With r²SCAN+rVV10, we obtain for a C atom (in C10H23MoN3; bonded to 3 H and C; one of 6 alike) of the adsorbed product of the step O-Mo(NtBu)2(NMe2)* + O → O-Mo(NtBu)2(NMeCH2)* + OH (earlier: Mo(NtBu)2(NMe2)2 binds at O-H and loses NMe2 as HNMe2) on α-cristobalite SiO2(101) with 4.9 single silanols per nm² (coverage 0.61 per nm²) (remark: the product may have lower forms) a bond length C-H of 1.09 Å, a bond length C-C of 1.53 Å and a height above the adsorbate-free surface's top heavy atom of 1.9 Å.
With r²SCAN+rVV10, we obtain for a C atom (bonded to 2 H and 2 C; one of 2 alike) of intact adsorbed BuNH2 on bare TiN(100) (coverage 0.86 per nm²) a bond length C-H of 1.10 Å, a bond length C-C of 1.52 Å and a height above the adsorbate-free surface's top heavy atom of 3.4 Å.
Calculations on a C atom (bonded to 2 H, C and S) of intact adsorbed HexSH on amorphous HfO2 surface at a coverage of 6.7 OH per nm² (adsorption density 0.84 nm⁻²) with r²SCAN+rVV10 (remark: one small patch, and a learned potential made the glass) yield a bond length C-H of 1.09 Å, a bond length C-C of 1.52 Å, a bond length C-S of 1.84 Å and a height above the adsorbate-free surface's top heavy atom of -0.6 Å.
With r²SCAN+rVV10, we obtain for a C atom (bonded to H, C and S; one of 2 alike) of intact adsorbed thiophene on Mo(110)-(2×1) with 0.5 ML of O in threefold hollow sites (adsorption density 0.89 nm⁻²) a bond length C-H of 1.08 Å, a bond length C-C of 1.36 Å, a bond length C-S of 1.73 Å and a height above the adsorbate-free surface's top heavy atom of 2.0 Å.
With r²SCAN+rVV10, we obtain for a C atom (in C8H10O2Ru; bonded to 3 H and C; one of 2 alike) of the adsorbed product of the step Ru(dmbd)(CO)3 → Ru(dmbd)(CO)2* + CO (dmbd = 2,3-dimethylbutadiene) on (0001)-oriented α-Al2O3 with its surface hydroxylated to 15.3 bridging OH per nm² (adsorption density 0.73 nm⁻²) (remark: the product may have lower forms) a bond length C-H of 1.09 Å, a bond length C-C of 1.50 Å and a height above the adsorbate-free surface's top heavy atom of 5.2 Å.
Calculations on a C atom (in C3H7Cl2Si; bonded to 3 H and C) of reacted Si(nPr)Cl3 (split into C3H7Cl2Si (on Ru) and Cl (on Ru)) on clean Ru(0001) surface (adsorption density 0.99 nm⁻²) with r²SCAN+rVV10 (remark: other products may be lower) yield a bond length C-H of 1.09 Å, a bond length C-C of 1.52 Å and a height above the adsorbate-free surface's top heavy atom of 4.9 Å.
Calculations on a C atom (bonded to 3 H and Si; one of 3 alike) of intact adsorbed SiMe3(OMe) on Ir(111)-(2×2)-O (θ = 1/4, fcc sites) (adsorption density 0.98 nm⁻²) with r²SCAN+rVV10 (remark: a bond of the surface opens) yield a bond length C-H of 1.09 Å, a bond length C-Si of 1.87 Å and a height above the adsorbate-free surface's top heavy atom of 4.0 Å.